Calculated properties

At the r2SCAN+rVV10 level, Sn (110) [I4$_{1}$/amd] on top of TiAlN$_{2}$ (001) [P4/mmm] [rock salt (100)], fit 2 shows a work of separation of 1.45 J/m^2, a shortest nearest-neighbour distance across the interface of 2.88 Å and a work function difference (Sn minus TiAlN$_{2}$) of 2.86 eV.
At the r2SCAN+rVV10 level, TbMg (110) [Pm$\bar{3}$m] on top of Fe$_{3}$Al$_{2}$Si$_{4}$ (021) [Cmcm] shows a work of separation of 2.88 J/m^2, a shortest nearest-neighbour distance across the interface of 2.50 Å and a work function difference (TbMg minus Fe$_{3}$Al$_{2}$Si$_{4}$) of -1.27 eV.
At the r2SCAN+rVV10 level, In$_{2}$Ge$_{2}$O$_{7}$ (010) [C2/m] on top of RbLaSe$_{2}$ (0001) [R$\bar{3}$m] shows a work of separation of 0.739 J/m^2, a shortest nearest-neighbour distance across the interface of 2.68 Å and an interface dipole barrier of 3.94 eV.
At the r2SCAN+rVV10 level, Zr$_{2}$Si (001) [I4/mcm] on top of Au (100) [Fm$\bar{3}$m] shows a work of separation of 4.23 J/m^2, a shortest nearest-neighbour distance across the interface of 2.84 Å and a work function difference (Zr$_{2}$Si minus Au) of -0.994 eV.
At the r2SCAN+rVV10 level, Ti$_{3}$AlN (111) [Pm$\bar{3}$m] on top of TiSe (10$\bar{1}$0) [P6$_{3}$/mmc] shows a work of separation of 2.62 J/m^2, a shortest nearest-neighbour distance across the interface of 2.45 Å and a work function difference (Ti$_{3}$AlN minus TiSe) of 0.601 eV.
According to r2SCAN+rVV10, Ni$_{3}$N (0001) [P6$_{3}$22] on top of Bi$_{2}$Te$_{3}$ (0001) [R$\bar{3}$m] (remark: this method failed a lab check: work of separation) has a work of separation of 1.73 J/m^2.
According to r2SCAN+rVV10, B$_{6}$As (01$\bar{1}$2) [R$\bar{3}$m] on top of LiO (0001) [P6$_{3}$/mmc] has a work of separation of 4.37 J/m^2, a shortest nearest-neighbour distance across the interface of 1.33 Å and an interface dipole barrier of 2.60 eV.
According to r2SCAN+rVV10, NdGa$_{2}$ (10$\bar{1}$1) [P6/mmm] on top of Cu (111) [Fm$\bar{3}$m], fit 2 has a work of separation of 2.52 J/m^2, a shortest nearest-neighbour distance across the interface of 2.40 Å and a work function difference (NdGa$_{2}$ minus Cu) of -1.04 eV.